[ωB97X-D3(BJ)] gas-phase abstraction Pt(MeCp)(CH3)3 + CH3 → Pt(cyclo[C(CH2)CHCHCHCH])(CH3)3 + CH4: S(products) − S(reactants) at 298 K and 1 bar = -7.4 J/(mol K)
[ωB97X-D3(BJ)] gas-phase ligand exchange between Ti(CH3)F3 and Al(CH3)3 to form Ti(CH3)2F2 and Al(CH3)2F: S(products) − S(reactants) at 298 K and 1 bar = 16.6 J/(mol K), change in zero-point energy on reaction = -1.7 kJ/mol
[ωB97X-D3(BJ)] the gas-phase protolysis TaCp(CO)4 + N2H4 → Ta(NH2NH)(CO)4 + CpH: S(products) − S(reactants) at 298 K and 1 bar = 10.6 J/(mol K), change in zero-point energy on reaction = -4.6 kJ/mol
[ωB97X-D3(BJ)] gas-phase reaction WOF4 + HBr → WOBrF3 + HF: S(products) − S(reactants) at 298 K and 1 bar = 8.8 J/(mol K), change in zero-point energy on reaction = 4.4 kJ/mol
[ωB97X-D3(BJ)] gas-phase abstraction pathway from IrCl(CO)3 + CH3 to Ir(CO)3 + CH3Cl: S(products) − S(reactants) at 298 K and 1 bar = 13.4 J/(mol K), change in zero-point energy on reaction = 14.8 kJ/mol
[ωB97X-D3(BJ)] the gas-phase protolysis CuI + H2O2 → Cu(OOH) + HI: S(products) − S(reactants) at 298 K and 1 bar = 8.0 J/(mol K), change in zero-point energy on reaction = -15.2 kJ/mol
[ωB97X-D3(BJ) (ωB97X-V for some structures)] the gas-phase protolysis MoCl5 + CH3C(O)OH → Mo(CH3C(O)O)Cl4 + HCl: S(products) − S(reactants) at 298 K and 1 bar = -39.1 J/(mol K), change in zero-point energy on reaction = -12.1 kJ/mol
[ωB97X-D3(BJ)] the gas-phase protolysis AlH(CH3)Cl + H2 → AlH2Cl + CH4: S(products) − S(reactants) at 298 K and 1 bar = 1.0 J/(mol K), change in zero-point energy on reaction = 14.6 kJ/mol
[ωB97X-D3(BJ)] the gas-phase ligand exchange Pt(MeCp)(CH3)3 + AlCl3 → Pt(MeCp)(CH3)2Cl + Al(CH3)Cl2: S(products) − S(reactants) at 298 K and 1 bar = 16.5 J/(mol K)
[ωB97X-D3(BJ)] the gas-phase protolysis Ti(CH3)2Cp2 + HI → Ti(CH3)2CpI + CpH: S(products) − S(reactants) at 298 K and 1 bar = 59.2 J/(mol K), change in zero-point energy on reaction = 1.7 kJ/mol
[ωB97X-D3(BJ)] formation of SiH2N(CH3)2 and HBr from SiH3N(CH3)2 and a free Br atom via gas-phase abstraction: S(products) − S(reactants) at 298 K and 1 bar = 23.9 J/(mol K), change in zero-point energy on reaction = -8.9 kJ/mol
[ωB97X-D3(BJ)] ligand exchange between RhCl3 and SiH3N(CH3)2 to give Rh(N(CH3)2)Cl2 and SiH3Cl in the gas phase (remark: a ground state's spin is unsure): S(products) − S(reactants) at 298 K and 1 bar = 7.0 J/(mol K), change in zero-point energy on reaction = -2.7 kJ/mol
[ωB97X-D3(BJ)] the gas-phase oxidative addition Mo(C6H6)(CO)2 + HI → MoH(C6H6)I(CO)2 (remark: the path may end in a higher isomer of the product): S(products) − S(reactants) at 298 K and 1 bar = -146.8 J/(mol K), change in zero-point energy on reaction = 11.3 kJ/mol
[ωB97X-D3(BJ)] gas-phase abstraction pathway from Sn(CH3)4 + CH3 to Sn(CH2)(CH3)3 + CH4: S(products) − S(reactants) at 298 K and 1 bar = 25.2 J/(mol K), change in zero-point energy on reaction = 3.4 kJ/mol
[ωB97X-D3(BJ)] the gas-phase abstraction NbI5 + H → NbI4 + HI: S(products) − S(reactants) at 298 K and 1 bar = 43.0 J/(mol K)
[ωB97X-D3(BJ)] gas-phase reaction InCl2I + HI → InClI2 + HCl: S(products) − S(reactants) at 298 K and 1 bar = -4.2 J/(mol K), change in zero-point energy on reaction = 2.3 kJ/mol
[ωB97X-D3(BJ)] gas-phase ligand exchange between VCl4 and AlI3 to form VCl3I and AlClI2: S(products) − S(reactants) at 298 K and 1 bar = 21.8 J/(mol K), change in zero-point energy on reaction = -0.1 kJ/mol
[ωB97X-D3(BJ)] bimolecular gas-phase O-transfer step from IrH(CO)3 + N2O to IrH(O)(CO)3 + N2 (remark: a species has a lower, rearranged form): S(products) − S(reactants) at 298 K and 1 bar = -2.1 J/(mol K), change in zero-point energy on reaction = -5.4 kJ/mol
[ωB97X-D3(BJ)] gas-phase reaction Hf(OH)2Cl2 + H2O → Hf(OH)3Cl + HCl: S(products) − S(reactants) at 298 K and 1 bar = 5.2 J/(mol K), change in zero-point energy on reaction = -9.6 kJ/mol
[ωB97X-D3(BJ)] the gas-phase protolysis MoO2(NH2)Br + NH3 → MoO2(NH2)2 + HBr: S(products) − S(reactants) at 298 K and 1 bar = -5.8 J/(mol K), change in zero-point energy on reaction = -11.4 kJ/mol
[ωB97X-D3(BJ)] gas-phase ligand exchange between GeCl4 and Ga(CH3)3 to form GeCl3CH3 and Ga(CH3)2Cl: S(products) − S(reactants) at 298 K and 1 bar = 13.2 J/(mol K), change in zero-point energy on reaction = 4.8 kJ/mol
[ωB97X-D3(BJ)] the gas-phase protolysis SiF2(OH)2 + H2O → SiF(OH)3 + HF: S(products) − S(reactants) at 298 K and 1 bar = -9.1 J/(mol K), change in zero-point energy on reaction = -1.2 kJ/mol
[ωB97X-D3(BJ)] gas-phase oxidative addition Rh(EtCp)(CO) + PH3 → RhH(EtCp)(PH2)(CO): S(products) − S(reactants) at 298 K and 1 bar = -167.1 J/(mol K), change in zero-point energy on reaction = 12.0 kJ/mol
[ωB97X-D3(BJ)] bimolecular gas-phase O-transfer step from NiCl2 + N2O to NiOCl2 + N2: S(products) − S(reactants) at 298 K and 1 bar = 27.7 J/(mol K), change in zero-point energy on reaction = -10.5 kJ/mol
[ωB97X-D3(BJ)] the gas-phase protolysis In(CH3)Cl2 + HCl → InCl3 + CH4: S(products) − S(reactants) at 298 K and 1 bar = -22.8 J/(mol K), change in zero-point energy on reaction = 8.7 kJ/mol
[PBE0-D3(BJ)] gas-phase reaction RuH2(PF3)4 + NH3 → RuH(NH2)(PF3)4 + H2 (remark: not checked against measurements; a species has a lower, rearranged form): reaction entropy at a temperature of 298 K and a pressure of 1 bar = -20 J/(mol K)
[ωB97X-D3(BJ)] gas-phase reaction of dicarbonyl(cyclopentadienyl)ethylruthenium with CH3SH to form Ru(C2H5)(CH3S)(CO)2 and cyclopentadiene: S(products) − S(reactants) at 298 K and 1 bar = 15.3 J/(mol K), change in zero-point energy on reaction = 2.2 kJ/mol
[ωB97X-D3(BJ)] gas-phase ligand exchange Ni(Me-amd)2 + SiH2Cl2 → Ni(Me-amd)Cl + SiH2ClN(C(CH3)(NCH3))(CH3), Me-amd: N,N'-dimethylacetamidinate: S(products) − S(reactants) at 298 K and 1 bar = 37.8 J/(mol K), change in zero-point energy on reaction = 1.3 kJ/mol
[ωB97X-D3(BJ)] gas-phase reaction Ta(OH)3I2 + H2O → Ta(OH)4I + HI: S(products) − S(reactants) at 298 K and 1 bar = -8.8 J/(mol K), change in zero-point energy on reaction = -8.9 kJ/mol
[ωB97X-D3(BJ)] bimolecular gas-phase O-transfer step from RuH2(PF3)3 + N2O to RuH2(O)(PF3)3 + N2 (remark: a species has a lower, rearranged form; a species is a high-lying triplet, not what would really form): S(products) − S(reactants) at 298 K and 1 bar = 8.5 J/(mol K), change in zero-point energy on reaction = -11.3 kJ/mol
[ωB97X-D3(BJ)] gas-phase abstraction Cu(hfac)(vtms) + H → Cu(Si(CH2)(CH3)2(CHCH2))(hfac) + H2, hfac: hexafluoroacetylacetonate, vtms: vinyltrimethylsilane, SiC5H12: S(products) − S(reactants) at 298 K and 1 bar = 22.6 J/(mol K), change in zero-point energy on reaction = -6.4 kJ/mol
[ωB97X-D3(BJ)] gas-phase ligand exchange between MoO2Cl2 and BBr3 to form MoO2BrCl and BBr2Cl: S(products) − S(reactants) at 298 K and 1 bar = 14.4 J/(mol K), change in zero-point energy on reaction = 0.4 kJ/mol